VTaTiC₂ (No. 160); r²SCAN; volume 12 Å3/atom